Computed values

Si2Te3 (P1), temperature: 300 | Boltzmann equation in r²SCAN+rVV10 (remark: relaxed again to a b axis 6% shorter than its try's) | BTE-calculated mean phonon thermal conductivity κph at 300 K using the r²SCAN functional: 0.82 W/m·K | mean ratio of phonon line width to phonon frequency at 300 K (DFT-BTE, r2SCAN): 1.20 % | off-diagonal share of the lattice thermal conductivity at 300 K from r2SCAN Boltzmann transport: 8.13 %
Cr4Ti5GeO18 (P1) | r²SCAN+U (remark: without LO-TO splitting) | highest phonon wavenumber at q = 0 (without LO–TO splitting): 828 1/cm
Th2As3S (Pmma) | r²SCAN+rVV10, for the best-conducting or the mean polarisation (remark: above a zero of ε1 at 1.82 eV that is too damped to count) | ħω_p of the lowest plasmon (most conductive polarisation or polarisation average): 17.02 eV
CuNbO3F (P-1) | r²SCAN+U | calculated energy band gap: 2.5 eV
SrPbNdCoTi2O9 (Ima2) | hybrid DFT (HSE06) (remark: 4f levels left out) | calculated energy band gap: 2.5 eV
ZrSnTe3 (Fddd) | DFT (r2SCAN) | magnetization M: 0.0 μB/atom
Fe2F9 (R32) | r²SCAN+U | shear modulus μ: 19 GPa | modulus of elasticity: 47 GPa
Cu6Cd3As4S12 (R3), temperature: 300 | Boltzmann equation in PET-MAD, on a structure that the potential relaxed and DFT didn't | relative coherence contribution to the lattice thermal conductivity at 300 K (BTE, machine-learned potential): 12.24 % | τ_4ph⁻¹/τ_tot⁻¹ for heat-carrying phonons at T = 300 K (machine-learned potential, Boltzmann equation): 12.6 % | phonon mean free path at which the normalized cumulative κL reaches 0.5 (BTE with an MLFF, T = 300 K): 57.7 nm | lattice contribution to the a-axis thermal conductivity at 300 K (MLFF + BTE): 1.68 W/m·K | b-axis lattice thermal conductivity at 300 K (machine-learned interatomic potential, phonon BTE): 1.68 W/m·K | c-axis lattice thermal conductivity at 300 K from the Boltzmann transport equation with a machine-learned potential: 1.99 W/m·K
Tl2InAlTe4 (P4/nbm), temperature: 600, bands: hse06, carriers: electrons, doping: 19 | r²SCAN's bands fitted to HSE06's (with spin-orbit coupling) | HSE06 band gap of the underlying bands, including spin–orbit coupling: 0.88 eV
ordered W0.5Mo0.5C (P-6m2) | DFT (r2SCAN) | formation energy per atom: -0.2 eV atom⁻¹
Pd8AuGe2 (C2/m) | isotropic Eliashberg theory in r²SCAN | isotropic Migdal–Eliashberg critical temperature: 0.0 K
OsBeGe (I4mm), temperature: 300 | Boltzmann equation in r²SCAN | κl,avg at T = 300 K (r²SCAN): 28.4 W/m·K | lattice thermal conductivity along the least conductive direction at 300 K (BTE, r2SCAN): 24.35 W/m·K | max-to-min anisotropy ratio of the phonon thermal conductivity at 300 K from r²SCAN BTE calculations: 1.25 | mean ratio of phonon line width to phonon frequency at 300 K (DFT-BTE, r2SCAN): 0.42 % | off-diagonal share of the lattice thermal conductivity at 300 K from r2SCAN Boltzmann transport: 0.17 %